[HSE06] Mg6ZnFeO8 (P4/mmm): max abs(m) in Fe atomic spheres = 3.44 μ_B
[r2SCAN+U] Ba4SrFe5O15 (P4/mmm): magnetization = 0.76 T, Fermi-level spin polarization = 62 %
[r2SCAN+rVV10] Tl3In3SnI8 (R-3m), tin-119 Mössbauer spectra: δ(Sn) relative to CaSnO3 or SnO2 = 4.07 mm/s, Sn Mössbauer ΔE_Q = 0.00 mm/s, EFG tensor eigenvalue V_zz for Sn = 0.055 ×10²¹ V/m², EFG asymmetry parameter η at the Sn site = 0.00
[r2SCAN] Sr2ZrIrO6 (Fm-3m): d ln μ/d ln V of the magnetic moment μ = 0.13, bulk modulus = 185 GPa
[r2SCAN+U] Li2BaNpF8 (C2): E above hull = 22 meV/atom, mass density = 5.32 g cm⁻³
[r2SCAN] ScHfCu2Sn2 (P3m1): formation energy from the elements = -0.44 eV/atom
[r2SCAN+U] Rb4Ni3F10 (I4/mmm): Bader volume averaged over Rb sites = 22.7 Å3, Bader volume averaged over Ni sites = 8.8 Å3, Bader volume averaged over F sites = 13.3 Å3
[r2SCAN+rVV10] AuBiSb2 (C2/m): calculated band gap with SOC = 0.00 eV
[r2SCAN] Lu3Au3Sb4 (I-43d): electron occupation of the 5d subshell per lutetium atom = 2.1, DOS-weighted average of E − E_VBM over occupied Lu 5d states = -2.95 eV, electron occupation of the 4f subshell per lutetium atom = 14, DOS-weighted average of E − E_VBM over occupied Lu 4f states = -5.51 eV, electron occupation of the 5d subshell per gold atom = 9.5, DOS-weighted average of E − E_VBM over occupied Au 5d states = -5.41 eV
[r2SCAN+rVV10] NH4PbI3 (Pnma): E above hull = 2 meV/atom, cohesive energy per atom = 2.98 eV/atom, mass density = 4.79 g cm⁻³, formation energy per atom including spin-orbit coupling = -0.543 eV/atom
[r2SCAN] Zr2V3Co (R-3m): modulus of rigidity = 56.5 GPa, elastic modulus = 152 GPa, Poisson's ratio ν = 0.35, mass density = 6.91 g cm⁻³, bulk modulus = 164 GPa, Ranganathan–Ostoja-Starzewski anisotropy index = 0.29
[r2SCAN] LiBa3NbO6 (R-3c): abs(C_Q) for Ba = 62.6 MHz, highest ν_NQR(Ba) = 35.2 MHz, EFG tensor eigenvalue V_zz for Nb = -1.66 ×10²¹ V/m², EFG asymmetry parameter η at the Nb site = 0.00, abs(C_Q) for Nb = 12.8 MHz, highest ν_NQR(Nb) = 2.14 MHz
[r2SCAN+rVV10 shifted to the HSE06 gap] CH7N7O4 (P-1): static index of refraction (electronic only) = 1.71, electronic dielectric constant = 2.92, refractive index at 589 nm = 1.75, birefringence Δn at long wavelengths = 0.402, birefringence Δn at 589 nm = 0.454, ν_d = 23
[r2SCAN] costibite CoSbS (Pmn21): interband absorption edge = 0.87 eV, solar-weighted absorptance of an optically thick sample = 53 %, daylight transmission at 10 nm thickness = 22 %, spectral width of the hyperbolic regime = 0.00 eV, mean ε2 over 800–2500 nm (interband only, no Drude term) = 4.1
[r2SCAN shifted to the HSE06 gap] Na3Cr2TiS6 (C2/m): static index of refraction (electronic only) = 2.45, electronic dielectric constant = 6.01, refractive index at 589 nm = 2.73, birefringence Δn at long wavelengths = 0.281, birefringence Δn at 589 nm = 0.530, threshold energy for direct absorption of 1 per micrometer = 2.07 eV
[r2SCAN+rVV10] RbBeSnCl5 (C2/c): effective mass of electrons = 1.60 m0
[r2SCAN] Pt9AuSn2 (P4/mmm): Pt 5d projected DOS at the Fermi level (states/eV per Pt atom) = 0.90, Au 5d projected DOS at the Fermi level (states/eV per Au atom) = 0.34, Sn 5s projected DOS at the Fermi level (states/eV per Sn atom) = 0.16, Sn 5p projected DOS at the Fermi level (states/eV per Sn atom) = 0.14
[r2SCAN+rVV10] KPu2Cl7 (Cmmm): formation energy from the elements = -2.40 eV/atom
[r2SCAN] Sc3InO (Cmcm): density of electronic states at ε_F = 0.38 per eV per atom
[r2SCAN+U] Ca3Fe7Si6O24 (P1): d ln μ/d ln V of the magnetic moment μ = 0.03, bulk modulus = 154 GPa
[r2SCAN+rVV10] C5H4NO3PSn (P21/c): effective mass of electrons = 6.90 m0
[r2SCAN] Ba5Nb4O15 (P-3m1): elastic constant C11 = 238 GPa, elastic constant C12 = 80.2 GPa, elastic constant C13 = 70.5 GPa, elastic constant C33 = 190 GPa, elastic constant C44 = 51.9 GPa, elastic constant C14 = 17.2 GPa
[r2SCAN] Ta6MnFe (I4/mmm): minimum Ta–Fe interatomic distance = 2.68 Å, minimum Ta–Mn interatomic distance = 2.68 Å, nearest-neighbour Ta–Ta distance = 2.85 Å
[r2SCAN] Mo2NiRh (Pmmn): elastic constant C44 = 80.4 GPa, elastic constant C55 = 129 GPa, elastic constant C66 = 105 GPa
[r2SCAN] Ta5WMn4 (P4/mmm): mean ε2 over 800–2500 nm (interband only, no Drude term) = 26
[r2SCAN] Cu2NiAlS4 (C2): magnetization M = 0.00 μB/atom
[r2SCAN+U] Sr2MnWO6 (P21/c): elastic constant C11 = 227 GPa, elastic constant C12 = 96.6 GPa, elastic constant C13 = 109 GPa, elastic constant C22 = 208 GPa, elastic constant C23 = 95.6 GPa, elastic constant C33 = 218 GPa
[r2SCAN + SOC] Cu2MnSb (P4/mmm): magnetic anisotropy constant K = 1.23 MJ/m³, magnetic anisotropy energy (MAE) = 0.47 meV per magnetic atom
[r2SCAN] La2Cu15Zn2 (R-3m): bare intraband plasma frequency ħω_p = 3.67 eV, lowest bare plasma energy over all polarisations = 3.45 eV, lowest plasmon energy = 11.09 eV, −ε_1/ε_2 at 633 nm = 1.0, solar-weighted absorptance of an optically thick sample = 27 %, daylight transmission at 10 nm thickness = 32 %
[r2SCAN+rVV10] C12H17ClN2OS (P-1): E above hull = 142 meV/atom, cohesive energy per atom = 4.59 eV/atom, mass density = 1.44 g cm⁻³
[r2SCAN] Ta4MoCr (P4/mmm): volume-specific absorption cross-section σ_abs/V of a small sphere in H₂O (400–700 nm) = 11 μm²/μm³, volume-specific absorption cross-section σ_abs/V of a small sphere in H₂O (700–1350 nm) = 5.2 μm²/μm³
[r2SCAN] CoPt2 (I4/mmm): CIELAB lightness = 86, CIELAB red-green coordinate a* = 1, CIELAB yellow-blue coordinate b* = 4, metric chroma C*_ab = 4